{"compound": "MgYInCu", "space_group": "F-43m", "system": "on the lattice of MgYAgCu", "method": "HSE06", "computed bandgap energy [eV]": 0.00}
{"compound": "MnS", "space_group": "I-4m2", "method": "r2SCAN0", "computed bandgap energy [eV]": 4.52}
{"compound": "AlBN2", "space_group": "P-4m2", "system": "at 10 GPa", "method": "LDA", "computed bandgap energy [eV]": 3.00}
{"compound": "Ti3In", "space_group": "Pm-3m", "method": "HISS", "computed bandgap energy [eV]": 0.00}
{"compound": "Cu2P", "space_group": "Fm-3m", "method": "SG4", "computed bandgap energy [eV]": 0.00}
{"compound": "ordered Zr0.25Ti0.75S2", "space_group": "R-3m", "method": "r2SCAN+rVV10", "computed bandgap energy [eV]": 0.00}
{"compound": "Cd2Mg2HgZnS6", "space_group": "Cm", "method": "LC-ωPBE", "computed bandgap energy [eV]": 7.57}
{"compound": "Ca2In2S5", "space_group": "P-3m1", "method": "HSE06+D3", "computed bandgap energy [eV]": 1.71}